Simulation summary

ZnInGaO4 (space group R3m, #160), Si-on-O substitution (SiO), Wyckoff 3a site, coordinated by 1 Zn and 3 In, mean neighbour distance 2.13 Å
functional: DD-RSH-CAM
remark: this charge state isn't settled
nearest-neighbour distance dNN of Si (neighbour: O), charge +6: 1.61 Å
Δr(Si) from the lattice site, q = +6: 2.35 Å
nearest-neighbour distance dNN of Si (neighbour: O), charge +4: 1.61 Å
Δr(Si) from the lattice site, q = +4: 3.09 Å
nearest-neighbour distance dNN of Si (neighbour: O), charge +2: 1.62 Å
Δr(Si) from the lattice site, q = +2: 2.40 Å

tetragonal PbTiO3 (space group P4mm), interstitial Si
functional: r2SCAN
nearest-neighbour distance dNN of Si (neighbour: O), charge +4: 1.68 Å

monoclinic HfO2 (space group P2_1/c, #14), Si-on-O substitution (SiO), 4e site, 3 Hf + 1 O neighbors, mean distance 2.19 Å
functional: DD-RSH-CAM
nearest-neighbour distance dNN of Si (neighbour: O), charge 0: 1.76 Å
Δr(Si) from the lattice site, q = 0: 1.29 Å
nearest-neighbour distance dNN of Si (neighbour: Hf), charge -2: 2.43 Å
Δr(Si) from the lattice site, q = -2: 1.29 Å
nearest-neighbour distance dNN of Si (neighbour: Hf), charge -3: 2.44 Å
Δr(Si) from the lattice site, q = -3: 1.30 Å

argutite (GeO2), Si-on-O substitution (SiO)
functional: r2SCAN
remark: this charge state isn't settled
nearest-neighbour distance dNN of Si (neighbour: O), charge +1: 1.81 Å
Δr(Si) from the lattice site, q = +1: 1.19 Å

inverse spinel Zn2SnO4 (space group P4_122, #91), Si-on-Zn substitution (SiZn), 4c Wyckoff site, 4 O neighbors, mean distance 1.99 Å
functional: DD-RSH-CAM
nearest-neighbour distance dNN of Si (neighbour: O), charge +2: 1.65 Å
Δr(Si) from the lattice site, q = +2: 0.03 Å

romarchite (SnO), Si in an interstitial position (Si_i)
functional: DD-RSH-CAM
remark: this charge state isn't settled
nearest-neighbour distance dNN of Si (neighbour: O), charge +3: 1.71 Å
nearest-neighbour distance dNN of Si (neighbour: O), charge +1: 1.71 Å
nearest-neighbour distance dNN of Si (neighbour: O), charge 0: 1.67 Å

HfZrO4 (space group Cmmm, #65), Si-on-Zr substitution (SiZr)
functional: DD-RSH-CAM
remark: this charge state isn't settled
nearest-neighbour distance dNN of Si (neighbour: O), charge +4: 1.59 Å
Δr(Si) from the lattice site, q = +4: 0.80 Å
nearest-neighbour distance dNN of Si (neighbour: O), charge +1: 1.77 Å
Δr(Si) from the lattice site, q = +1: 0.19 Å
nearest-neighbour distance dNN of Si (neighbour: O), charge 0: 1.84 Å
Δr(Si) from the lattice site, q = 0: 0.01 Å

rhombohedral YOF (space group R-3m), interstitial Si
functional: r2SCAN
remark: this charge state isn't settled
nearest-neighbour distance dNN of Si (neighbour: O), charge -3: 1.78 Å

ferroelectric LiNbO3 (space group R3c, #161), Si-on-O substitution (SiO)
functional: r2SCAN
nearest-neighbour distance dNN of Si (neighbour: O), charge +1: 1.68 Å
Δr(Si) from the lattice site, q = +1: 1.56 Å
nearest-neighbour distance dNN of Si (neighbour: O), charge 0: 1.72 Å
Δr(Si) from the lattice site, q = 0: 1.08 Å

ZrO2 (space group Pca21), interstitial Si
functional: DD-RSH-CAM
remark: this charge state isn't settled
nearest-neighbour distance dNN of Si (neighbour: O), charge +4: 1.75 Å
nearest-neighbour distance dNN of Si (neighbour: O), charge +1: 1.66 Å
nearest-neighbour distance dNN of Si (neighbour: O), charge 0: 1.68 Å
nearest-neighbour distance dNN of Si (neighbour: O), charge -2: 1.75 Å

B-Nb2O5 (space group C2/c), interstitial Si
functional: HSE06
remark: this charge state isn't settled
nearest-neighbour distance dNN of Si (neighbour: O), charge +4: 1.76 Å
nearest-neighbour distance dNN of Si (neighbour: O), charge +3: 1.74 Å

paratellurite (TeO2), Si-on-Te substitution (SiTe)
functional: r2SCAN
nearest-neighbour distance dNN of Si (neighbour: O), charge 0: 1.61 Å
Δr(Si) from the lattice site, q = 0: 0.55 Å
nearest-neighbour distance dNN of Si (neighbour: O), charge -2: 1.55 Å
Δr(Si) from the lattice site, q = -2: 0.51 Å